Task: estimate the DFT (r2SCAN) result for a Zr substitutional on Ga (ZrGa) in β-gallium oxide in C2/m, #12 (octahedral Ga site, +1 charge state).
Answer: off-centre shift of zirconium relative to the lattice site 0.10 angstrom